Computed values

- V4W3 [I4/mmm], neutral antisite vanadium on the tungsten sublattice (8-fold site), 35-atom host supercell: HSE06 density of electronic states g(E) within roughly 0.4 eV on either side of the Fermi level 0.851 states/eV per atom
- CaFeCoC2 [I-4m2], B_C defect, with 10% boron: PBEsol density of electronic states g(E) within roughly 0.4 eV on either side of the Fermi level 0.411 states/eV per atom
- V3Pt4Ni [Pmmm], neutral Va_Pt defect (next to 4 Pt and 8 V), 32-atom host supercell: r2SCAN density of electronic states g(E) within roughly 0.4 eV on either side of the Fermi level 0.980 states/eV per atom
- Ni5Si [Pmmn], neutral Vac_Ni defect (site 2 of 3), 24-atom host supercell: r2SCAN density of electronic states g(E) within roughly 0.4 eV on either side of the Fermi level 0.941 states/eV per atom, spin polarization around the Fermi energy -39.16 %, maximum site-projected spin moment 0.454 μ_B
- RhAu2Zn3 [P4/mmm]: HSE03 density of electronic states g(E) within roughly 0.4 eV on either side of the Fermi level 0.216 states/eV per atom
- Ta5B2Si [Fmmm]: r2SCAN+D3(BJ)-ATM+SOC density of electronic states g(E) within roughly 0.4 eV on either side of the Fermi level 0.315 states/eV per atom
- Pt2B [P6_3/mmc], Pd_Pt defect, substituted fraction x = 1/16: r2SCAN density of electronic states g(E) within roughly 0.4 eV on either side of the Fermi level 0.463 states/eV per atom
- Co3Si [P63/mmc], Ge substituting for Si, 1 in 6: r2SCAN density of electronic states g(E) within roughly 0.4 eV on either side of the Fermi level 1.081 states/eV per atom
- In5N2As3 [Cm]: r2SCAN+SOC density of electronic states g(E) within roughly 0.4 eV on either side of the Fermi level 0.039 states/eV per atom
- LaZrTe3 [C2/m], neutral Vac_Zr defect, 30-atom host supercell: LDA density of electronic states g(E) within roughly 0.4 eV on either side of the Fermi level 0.403 states/eV per atom
- Mn3GaVSe8 [R3m], neutral Ga_Mn defect, 26-atom host supercell: PBEsol (remark: doubtful) density of electronic states g(E) within roughly 0.4 eV on either side of the Fermi level 0.399 states/eV per atom, spin polarization around the Fermi energy -35.63 %, net spin magnetization integrated over the cell 8.697 μ_B, maximum site-projected spin moment 2.154 μ_B
- MoSi2-type Ti2Pd [I4/mmm], Ag substituting for Ti, 1 in 18: r2SCAN density of electronic states g(E) within roughly 0.4 eV on either side of the Fermi level 0.824 states/eV per atom
- TaTi3C4 [Cmmm], Sc_Ti defect (site 1 of 2), substituted fraction x = 1/12: PBEsol density of electronic states g(E) within roughly 0.4 eV on either side of the Fermi level 0.219 states/eV per atom
- Ti5SbP2 [I4/mcm], Cl substituting for P, 25% Cl: HSE06 density of electronic states g(E) within roughly 0.4 eV on either side of the Fermi level 0.384 states/eV per atom
- Pb4S7O [R3]: PBEsol density of electronic states g(E) within roughly 0.4 eV on either side of the Fermi level 0.426 states/eV per atom
- Y4Ni2Si3Ge [Cm]: WC density of electronic states g(E) within roughly 0.4 eV on either side of the Fermi level 0.652 states/eV per atom, maximum site-projected spin moment 0.002 μ_B
- La8As3P3N [R-3m], Se_P defect, substituted fraction x = 1/6: r2SCAN+D3(BJ)-ATM density of electronic states g(E) within roughly 0.4 eV on either side of the Fermi level 0.563 states/eV per atom
- TiMnPd14 [P4/mmm]: PBEsol density of electronic states g(E) within roughly 0.4 eV on either side of the Fermi level 1.095 states/eV per atom, spin polarization around the Fermi energy 0.48 %, maximum site-projected spin moment 3.848 μ_B
- MgFeCr4O8 [Imm2]: rMS-RPBEl density of electronic states g(E) within roughly 0.4 eV on either side of the Fermi level 0.200 states/eV per atom, spin polarization around the Fermi energy -100 %, maximum site-projected spin moment 3.502 μ_B
- L12 AuCu3 [Pm-3m], Nb_Cu defect, substituted fraction x = 1/24: r2SCAN density of electronic states g(E) within roughly 0.4 eV on either side of the Fermi level 0.385 states/eV per atom
- Sc6Se2S3 [C2/m], P_S defect (site 2 of 2), substituted fraction x = 1/9: HISS density of electronic states g(E) within roughly 0.4 eV on either side of the Fermi level 0.372 states/eV per atom
- Ti3Te2 [I4/mmm]: optB86b-vdW density of electronic states g(E) within roughly 0.4 eV on either side of the Fermi level 0.875 states/eV per atom
- triiron silicide [Fm-3m]: MS2 (remark: doubtful: the cells may be in different spin or electronic states, so their differences needn't come from the stated change) density of electronic states g(E) within roughly 0.4 eV on either side of the Fermi level 0.746 states/eV per atom, spin polarization around the Fermi energy 63.13 %
- CuAgPbTe3 [P1]: HSE06 density of electronic states g(E) within roughly 0.4 eV on either side of the Fermi level 0.289 states/eV per atom
- Mg5Rh2Pt [Pbam], Ni_Pt defect, substituted fraction x = 1/4: HSE06 density of electronic states g(E) within roughly 0.4 eV on either side of the Fermi level 0.299 states/eV per atom
- Au2CuSnTe4 [I-42m]: r2SCAN density of electronic states g(E) within roughly 0.4 eV on either side of the Fermi level 0.392 states/eV per atom
- Pt4S4Se3Te [Pm]: rVV10 density of electronic states g(E) within roughly 0.4 eV on either side of the Fermi level 0.248 states/eV per atom
- TiNb3C2N2 [I4/mmm], neutral N_i defect, 32-atom host supercell: OFR2 density of electronic states g(E) within roughly 0.4 eV on either side of the Fermi level 0.382 states/eV per atom
- AgBiTe2 [R-3m]: LDA density of electronic states g(E) within roughly 0.4 eV on either side of the Fermi level 0.245 states/eV per atom
- BaPbTa2O6 [Cmmm], N substituting for O (6-fold site), 1 in 18: r2SCAN density of electronic states g(E) within roughly 0.4 eV on either side of the Fermi level 0.290 states/eV per atom
- NbMo2Pt4Al4 [Cm]: r2SCAN+rVV10 (remark: doubtful: the average over energy may be far from the value at the Fermi level itself, and can even change the other way) density of electronic states g(E) within roughly 0.4 eV on either side of the Fermi level 0.509 states/eV per atom
- TaMoRh3Co3 [P-6m2]: PBEsol density of electronic states g(E) within roughly 0.4 eV on either side of the Fermi level 0.860 states/eV per atom, spin polarization around the Fermi energy -1.05 %, maximum site-projected spin moment 0.273 μ_B